Computed values

Mg$_{2}$Ni$_{3}$Ga [#166] / PBEsol / a: 4.958 angstrom / lattice parameter c: 11.37 angstrom
AlBN$_{2}$, thin film exposing the (11$\bar{2}$0) face, around 7 Å thick, {110} surface in the parent cubic setting / PBEsol / a: 4.931 angstrom / lattice constant b: 4.952 angstrom / mean distance to the closest neighbouring atom: 1.593 angstrom / geometric thickness (center to center of the outermost atoms): 5.975 angstrom
SiGe [#6] / PET-OMAD-S (machine-learned potential) / atomic volume: 21 Å³/atom
WSSe [#164], 2D slab, 3-layer-thick film / HSE06 (remark: doubtful) / ionisation energy: 5.6 eV